Al(CH3) on Ru(10-15) / rev-vdW-DF2 (remark: this method missed its lab check) / formation energy with Al(s), CH4(g) and H2(g) as reference states -1.69 eV